{"formula": "tetragonal Nb₄Co₄Ga₂BiSb", "sg": "I4̄", "xc": "GGA-PBEsol", "volume [Å³/atom]": 16.4}